Computed values

- H8 Rh3 (Pm3̄m): a learned potential, harmonic, on a structure that the potential relaxed and DFT didn't wavenumber of the lowest-lying q = 0 optical phonon computed with an ML potential (negative for an unstable mode) 153 1/cm, MLIP highest zone-center phonon frequency without the non-analytical correction 1354 1/cm, minimum phonon frequency over cell-doubling q-points with a machine-learned interatomic potential (negative values denote imaginary frequencies) 96 1/cm, imaginary soft-mode frequency from an ML potential (most negative value, 0 if none) 0 1/cm, maximum phonon frequency (machine-learning potential) 1354 1/cm, average phonon frequency from a machine-learning interatomic potential 771 1/cm
- Rb2Te9 (C2): a learned potential, harmonic, on a structure that the potential relaxed and DFT didn't wavenumber of the lowest-lying q = 0 optical phonon computed with an ML potential (negative for an unstable mode) 22 1/cm, MLIP highest zone-center phonon frequency without the non-analytical correction 157 1/cm, minimum phonon frequency over cell-doubling q-points with a machine-learned interatomic potential (negative values denote imaginary frequencies) 11 1/cm, imaginary soft-mode frequency from an ML potential (most negative value, 0 if none) 0 1/cm, maximum phonon frequency (machine-learning potential) 167 1/cm, average phonon frequency from a machine-learning interatomic potential 82 1/cm